compound & case & theory & remark & result \\
\hline
amorphous SiO$_2$ with a surface OH density of 4.1 nm⁻² & reaction O-H* + O-Pd(acac)* → (O)2Pd* + Hacac (later ligand exchange; following O-H* + Pd(acac)2 → O-Pd(acac)* + Hacac; the grafted Pd is bonded to one O and one OH of the surface), 1.45 nm² cell & rev-vdW-DF2//r2SCAN+rVV10 & r2SCAN+rVV10 missed its lab check on barriers; may be largely strain; one patch of a glass that a learned potential made & activation barrier (from the start of the path) 0.98 eV; reverse barrier (from the adsorbed products) 0.11 eV \\
cubic Y$_2$O$_3$ & H–N defect pair ($\mathrm{H_{i}}$–$\mathrm{N_{O}}$), charge +1, spin 1/2, about C1 symmetry, nucleus: H with 1 N at 1.04 Å and 3 Y at 2.43 to 2.66 Å, part of the defect, 1.04 Å from the atom with the most spin & DFT-HSE06 & this charge is never the stable one & principal ¹H hyperfine value (smallest in size) 3.99 MHz; principal ¹H hyperfine value (middle in size) -49.6 MHz; principal ¹H hyperfine value (largest in size) -90.3 MHz \\
LaCl3(10-10) & reaction La* + 3 Cl* + 2 PF3(g) → La vacancy + LaCl3(PF3)2(g) at a top La atom (originally bonded to 8 Cl), 1.96 nm² cell & ωB97M-V//r2SCAN+rVV10 & not checked against measurements & overall reaction energy per atom removed 4.71 eV \\
theta-Al$_2$O$_3$ & H–F defect pair ($\mathrm{H_{i}}$–$\mathrm{F_{O}}$), charge -1, spin 1/2, on the O site with 3 Al at a mean 1.83 Å, about C1 symmetry, nucleus: Al with 6 O at 1.79 to 2.03 Å, 3.24 Å from the atom with the most spin & DFT-HSE06 & this charge is never the stable one & quadrupole coupling eQVzz/h of ²⁷Al -7.81 MHz; field-gradient asymmetry η 0.53; net spin on the atom (in its Voronoi cell) 0.013 electrons; net s spin on the atom (in its PAW sphere) 0.008 electrons; net p spin on the atom (in its PAW sphere) 0.005 electrons; net d spin on the atom (in its PAW sphere) 0.002 electrons \\